Simulation summary

According to r2SCAN+U, NiO4P (space group Pnma) has a magnetic moment on the nickel atom of 1.30 Bohr magnetons.
At the DFT (r2SCAN) level, LaScSn (space group P4/nmm) shows a magnetic moment on the lanthanum atom of 0.35 Bohr magnetons, a magnetic moment on the scandium atom of 0.64 Bohr magnetons and a magnetic moment on the tin atom of -0.06 Bohr magnetons.
At the DFT (r2SCAN) level, Ni14RuCu (space group Amm2) shows a magnetic moment on the ruthenium atom of 1.20 Bohr magnetons and a magnetic moment on the copper atom of 0.06 Bohr magnetons.
At the DFT (r2SCAN) level, Co2Ni3Pt3 (space group Immm) shows a magnetic moment on the cobalt atom of 2.12 Bohr magnetons.